Formula	Space group	System	Method	Remark	Result
H elimination from cyclo[CH₂CH₂CHCHCH]* on Mo(110) to give CpH* + H*	-	-	harmonic transition-state theory on rev-vdW-DF2	this method missed its lab check on barriers	log10 of the forward rate constant in s⁻¹ (200 °C) 12.1; log10 of the forward rate constant in s⁻¹ (300 °C) 12.2; log10 of the forward rate constant in s⁻¹ (400 °C) 12.3; log10 of the backward rate constant in s⁻¹ (300 °C, per site at unit coverages) 6.3
titanium disilicide	Fddd	freestanding 1.24-nm-thick (111)-oriented thin film, a < b < c setting, 20 atomic planes, Si-terminated top and bottom, as-cut spacing of 0.28 Å to the next Si plane	PBEsol on rescaled r2SCAN geometries	this method missed its lab check on elements' work functions; partly reconstructed from the ideal cut	work function 4.97 eV